First-principles data

According to one-shot HSE06 on r²SCAN+rVV10 orbitals and geometries, a freestanding anatase-phase (I41/amd) TiO2 nanosheet with (101) faces and 6 cation layers (2×1 cell, bare, 1 Ta on Ti sites and 1 N on O sites per 39 Å² cell, dopants in the middle layers) (remark: not checked against measurements; one-shot gaps come out too wide in this compound; the k-mesh can miss a band edge) has an EA (average of both surfaces) of 4.29 eV and a calculated electronic band gap (counting any surface states) of 3.57 eV.
At the one-shot HSE06 on r²SCAN+rVV10 orbitals and geometries level, a (100)-cut slab of alpha-PbO2-type GeO2 (Pbcn) with 6 cationic layers and vacuum on both sides (indexing cell 4.3 Å × 5.3 Å × 4.8 Å, HF uptake of 1 per 25 Å² per side) (remark: not checked against measurements; sensitive to the arrangement of H; the k-mesh can miss a band edge) shows an E_ea relative to the bulk conduction-band edge (mean of both sides) of 6.00 eV.
According to r²SCAN+rVV10, a free-standing (111) slab of polar orthorhombic (Pca21) ZrO2 with 6 cation layers (polar direction c, 46 Å² surface cell with 1 H⁺ attached to the negative face and 1 OH⁻ to the positive face) (remark: not checked against measurements; sensitive to the arrangement of H; the k-mesh can miss a band edge) has an electron affinity from the bulk CBM at the positive polar surface of 2.49 eV and an electron affinity from the bulk CBM at the negative polar surface of 2.05 eV.
At the one-shot HSE06 on r²SCAN+rVV10 orbitals and geometries level, a (100)-cut slab of alpha-PbO2-type SnO2 (Pbcn) with 2 cationic layers and vacuum on both sides (indices in the a, b, c = 4.7, 5.7, 5.2 Å setting, adsorbate-free) (remark: not checked against measurements; the k-mesh can miss a band edge) shows an E_ea relative to the bulk conduction-band edge (mean of both sides) of 6.45 eV.
At the one-shot HSE06 on r²SCAN+rVV10 orbitals and geometries level, a free-standing (101) film of 5 cation layers cut from tetragonal (P42/nmc) Hf0.5Zr0.5O2 (indexed on a 3.6 × 3.6 × 5.2 Å cell, Hf and Zr in alternate planes, with 4 × (O added as a peroxide) on each face per 45 Å² cell) (remark: not checked against measurements; it may have no barrier to the lower form; only metastable; the k-mesh can miss a band edge) shows an electron affinity of the surface with the higher vacuum level of 3.57 eV.
At the one-shot HSE06 on r²SCAN+rVV10 orbitals and geometries level, a freestanding (100)-oriented film of rocksalt ZnO (Fm-3m, 8 cation layers thick) (2×2 supercell, 4 H2O adsorbed on each surface per 36 Å² cell) (remark: not checked against measurements; sensitive to the arrangement of H; the k-mesh can miss a band edge) shows an E_ea relative to the bulk conduction-band edge (mean of both sides) of 4.06 eV.
According to one-shot HSE06 on r²SCAN+rVV10 orbitals and geometries, a freestanding anatase-phase (I41/amd) TiO2 nanosheet with (101) faces and 6 cation layers (2×1 cell, bare, doped with 1 N for O and 1 F for O per 39 Å² cell, dopants in the outermost cation layer) (remark: not checked against measurements; one-shot gaps come out too wide in this compound; the k-mesh can miss a band edge) has an electron affinity χ on the dopant side of 4.18 eV, a surface electron affinity on the side of the slab furthest from the dopant atoms of 4.27 eV and a calculated electronic band gap (counting any surface states) of 3.71 eV.
According to r²SCAN+rVV10, a free-standing (101) film of 10 cation layers cut from polar orthorhombic (Pca21) HfO2 (polar axis c, bare) (remark: not checked against measurements; it may have no barrier to the lower form; only metastable; the k-mesh can miss a band edge) has an electron affinity from the bulk CBM at the positive polar surface of 0.14 eV.
At the one-shot HSE06 on r²SCAN+rVV10 orbitals and geometries level, a free-standing (101) film of 6 cation layers cut from anatase (I41/amd) TiO2 (2×1 cell, bare, doped with 1 Mg for Ti and 1 O vacancy per 39 Å² cell, dopants in the outermost cation layer) (remark: not checked against measurements; one-shot gaps come out too wide in this compound; the k-mesh can miss a band edge) shows an electron affinity χ on the dopant side of 3.72 eV, a surface electron affinity on the side of the slab furthest from the dopant atoms of 4.24 eV and a calculated electronic band gap (counting any surface states) of 4.13 eV.